{"compound": "a-InGaZnO4 (low density, 4.75 g/cc)", "system": "In atom (neighbours O at 2.05, 2.10, 2.13, 2.13 and 2.25 Å; nearest metal Ga at 2.86 Å; 2.65 Å from the defect) at interstitial H (charge +1; as a hydroxyl; nearest metals In at 2.5 Å, In at 2.6 Å, In at 2.7 Å, Zn at 2.9 Å and Ga at 3.2 Å)", "method": "LAK ΔSCF on r2SCAN geometries", "remark": "not checked against measurements; a learned potential made the glass; without the cell's charged background, about 0.2 eV higher per unit of positive charge", "indium 3d core-level binding energy minus its mean value in the film without defects [eV]": 0.75}